Within PBE+D3(BJ), Zr2S3Se (space group P3m1) (cell parameters taken from Sn2S3Se) is found to have an average nearest-neighbor distance of 2.587 Å and an average Zr-site bond length (6 nearest neighbors) of 2.599 Å.
HfTi2Si2 (space group I4/mmm) (cell parameters taken from HfNi2Si2) was studied in PBE, where its average nearest-neighbor distance equals 2.328 Å and its average Ti-site bond length (4 nearest neighbors) equals 2.336 Å.
Pb2Si6C7Ge (space group P3m1) (-3.6% (0001) biaxial strain, out-of-plane dimension fixed) was studied in rev-vdW-DF2, where its average nearest-neighbor distance equals 1.987 Å, its min. C–1NN distance equals 1.839 Å and its maximum distance from C to its first-shell neighbors equals 2.313 Å.
Pb2TiHfO6 (space group Pmm2) was studied in LDA, where its average nearest-neighbor distance equals 2.023 Å, its unit-cell edge length a equals 3.979 Å, its b equals 7.866 Å and its lattice parameter c equals 4.152 Å.